{"formula": "uncovered (0001) face of cobalt", "case": "surface Co atom (bonded to 9 Co, and to 2 C and O of the adsorbate; 0.1 Å above the adsorbate-free surface's top heavy atom) beside intact adsorbed acetylacetone (enol), areal coverage of 1.19 per square nanometer", "xc": "PBEsol ΔSCF on r²SCAN+rVV10 geometries", "remark": "its lab check passed, but had no case like this; its calibration, in a metal, may not carry over; about the mean of a spin-split line", "BE(Co 2p3/2) relative to the Fermi edge with single-line experimental calibration [eV]": 778.20}
{"formula": "clean Si-Co-Si trilayer-terminated CoSi2(111)", "case": "surface Co atom (bonded to 7 Si, and to Si of the adsorbate; 0.5 Å below the adsorbate-free surface's top heavy atom) beside reacted SiH2Cl2 (split into ClH2Si (on Co and Si) and Cl (on Co and Si)), areal coverage of 0.91 per square nanometer", "xc": "r²SCAN ΔSCF on r²SCAN+rVV10 geometries", "remark": "its lab check passed, but had no case like this; its calibration, in a metal, may not carry over; other products may be lower", "BE(Co 2p3/2) relative to the Fermi edge with single-line experimental calibration [eV]": 778.89}